Computed values

At the PBEsol+D3 level, the (11-20) In<sub>3</sub>Al<sub>2</sub>PSb<sub>4</sub> surface (R3m) (4.4 Å thick layer) shows an EA of 3.5 eV.
According to HSE12s, the (010) ScPdAu<sub>4</sub> surface (C2/m) (12.9 Å thick layer) has a calculated band gap of 0.0 eV.
At the rev-vdW-DF2 level, the (0001) Ir<sub>2</sub>Pt surface (P-3m1) (20.0 Å thick layer) shows an average DOS within approximately ±0.2 eV of the Fermi level of 1.347 states/eV per atom.
According to DFT-PBEsol, Cs<sub>2</sub>La<sub>2</sub>SnPbF<sub>12</sub> (P3) has an energy of mixing ΔE<sub>mix</sub> (reference states: CsLaPbF<sub>6</sub> and CsLaSnF<sub>6</sub>, both in space group P321) of 1.288 meV atom⁻¹.
According to DFT-HSE06, the (110) AuCu<sub>2</sub>Zn surface (Pmm2) (4.3 Å thick layer) (remark: doubtful) has a work function Φ of 4.6 eV.
According to WC, the (001) YPd<sub>2</sub>Ga surface (Pnma) (8.3 Å thick layer) has a work function Φ of 3.8 eV.
According to DFT-r2SCAN, neutral antisite Sc on the Si sublattice (Sc<sub>Si</sub>) in Sc<sub>6</sub>Si<sub>2</sub>Te<sub>3</sub>Se (P-1) (relative to the pure elements, supercell of 36 atoms) (remark: doubtful: the cell, or its vacuum, may be too small for this result) has a formation energy of 4.0 eV.
At the DFT-HSE06 level, the (001) Ir<sub>2</sub>In<sub>5</sub> surface (C2/c) (3.8 Å thick layer) (remark: doubtful: it includes the strain energy of another functional's geometry) shows a γ<sub>surf</sub> of 1.0 J m⁻².
According to MACE-MPA-0 (machine-learned potential), a neutral O-site vacancy (V<sub>O</sub>) in rutile hafnium(IV) oxide (P4<sub>2</sub>/mnm) (Hf-rich limit, 24-atom supercell) has a formation energy of 0.7 eV.
According to DFT-PBEsol, the (100) Zr<sub>2</sub>RuGe<sub>2</sub> surface (P4/mbm) (16.1 Å thick layer) has an average DOS within approximately ±0.2 eV of the Fermi level of 0.556 states/eV per atom.
According to EV93, the (0001) surface of ScAl2Si2 (P-3m1) (12.3 Å film) (remark: doubtful) has an average DOS within approximately ±0.2 eV of the Fermi level of 0.430 states/eV per atom.
At the HISS level, Au substituting for Zn (Au<sub>Zn</sub>) in BaIrNiZn (R3m) (substitution level 1/8) shows an average DOS within approximately ±0.4 eV of the Fermi level of 0.357 states/eV per atom.
At the DFT-r2SCAN level, Ru substituting for Co (Ru<sub>Co</sub>) (next to 8 Co) in Fe<sub>3</sub>Co<sub>5</sub> (R-3m) (substitution level 1/20) shows a substitutional energy of 0.4 eV.
According to AM05, Te substituting for B (Te<sub>B</sub>) in silver tetracyanoborate (P-43m) (substitution level 1/4) has a net magnetic moment of the simulation cell (spin only) of 1 μ_B and a largest atomic spin magnetic moment of 0.405 μ_B.
According to DFT-HSE06, the (11-20) PdNi<sub>5</sub> surface (P-6m2) (3.8 Å thick layer) has a work function Φ of 4.3 eV.
At the PET-MAD-S 1.6 (machine-learned potential) level, the (100) Ag<sub>2</sub>ClBr surface (Fmm2) (11.2 Å thick layer) shows a γ<sub>surf</sub> of 0.1 J m⁻².
At the PET-OMat-S (machine-learned potential) level, KCuHfS3 (Cmcm) shows an atomic volume of 22 A^3/atom.
According to r2SCAN+D3(BJ), neutral interstitial K (K<sub>i</sub>) in KRuTeO<sub>6</sub> (P312) (supercell size: 27 atoms) (remark: not the ground state) has a net magnetic moment of the simulation cell (spin only) of 8 μ_B and a largest atomic spin magnetic moment of 1.676 μ_B.
At the HISS level, the (010) La<sub>3</sub>RuSn surface (P2<sub>1</sub>/m) (10.9 Å thick layer) shows a work function Φ of 2.0 eV.
At the DFT-HSE06 level, P substituting for B (P<sub>B</sub>) in BaIrRhB<sub>2</sub> (I-4m2) (substitution level 1/10) shows a substitutional energy of -1.2 eV.
At the DFT-HSE06 level, Hf substituting for Ca in CaScSe2 (P4/mmm) (1 in 8) shows an average DOS within approximately ±0.4 eV of the Fermi level of 0.305 states/eV per atom.
According to DFT-r2SCAN, a neutral Bi-site vacancy (V<sub>Bi</sub>) in tetragonal bismuth(III) oxybromide (P4/nmm) (relative to the pure elements, supercell of 24 atoms) (remark: doubtful: it includes the strain energy of another functional's geometry) has a formation energy of 7.0 eV.
According to DFT-PBEsol, Si substituting for Cu (Si<sub>Cu</sub>) in distrontium copper trioxide (Immm) (substitution level 1/5) has an average DOS within approximately ±0.4 eV of the Fermi level of 0.151 states/eV per atom.
According to BEEF-vdW, the (11-20) surface of TiTaCN (R3m) (9.2 Å film) has a calculated band gap of 0.0 eV.
At the rev-vdW-DF2+SOC level, the (11-20) FeCoPt surface (P-6m2) (4.1 Å thick layer) shows a work function Φ of 5.1 eV.
At the DFT-PBEsol level, Ba2SrAu3O6 (C2/m) shows an average DOS within approximately ±0.4 eV of the Fermi level of 1.075 states/eV per atom, a maximum zone-centre phonon frequency ω<sub>max</sub> of the modelled cell of 672.5 cm⁻¹ and an energy of mixing ΔE<sub>mix</sub> (reference states: BaAuO<sub>2</sub> and SrAuO<sub>2</sub>, both in space group R-3m) of 1.410 meV atom⁻¹.
According to r2SCAN+D3(BJ)-ATM, Au substituting for B (Au<sub>B</sub>) in wurtzite boron monophosphide (substitution level 1/36) has a substitutional energy of 4.6 eV.
According to PET-OMat-S (machine-learned potential), SrLaZn<sub>2</sub>Si<sub>2</sub> (P-3m1) has a polycrystalline shear modulus in the Voigt-Reuss-Hill approximation of 45.27 GPa, a Young's modulus (Voigt–Reuss–Hill average) of 108.7 GPa, a single-crystal elastic constant C11 of 143.6 GPa, a single-crystal elastic constant C12 of 29.10 GPa, a single-crystal elastic constant C13 of 30.16 GPa and a single-crystal elastic constant C33 of 90.46 GPa.
According to optB88-vdW, the (001) KHgS surface (C2/m) (7.1 Å thick layer) has an EA of 2.2 eV.
At the r2SCAN+SOC level, a neutral Ta vacancy in Ta4Al5 (I4/mmm) (27-atom cell, Ta-rich) (remark: doubtful: it includes the strain energy of another functional's geometry) shows a formation energy of 2.3 eV.
At the DFT-HSE06 level, MnSn<sub>2</sub>O<sub>2</sub>Cl<sub>2</sub> (C2/m) (remark: not the ground state) shows a directionally averaged hole effective mass (harmonic mean) of 1.252 mₑ and a largest atomic spin magnetic moment of 4.341 μ_B.
According to mBEEF, Ti<sub>2</sub>CrRh<sub>2</sub>CoAl<sub>2</sub> (P-4m2) has an average DOS within approximately ±0.4 eV of the Fermi level of 0.556 states/eV per atom and a largest atomic spin magnetic moment of 2.538 μ_B.